Q: What does HSE06 give for CdGaSbTe (No. 160) (under biaxial strain of +0.75% in the (0001) plane)?
A: The calculated smallest valence-to-conduction band gap at the same k-point is 0.535 eV, the strain energy is 1.017 meV per atom and the mean biaxial stress (tension positive) is 0.674 GPa.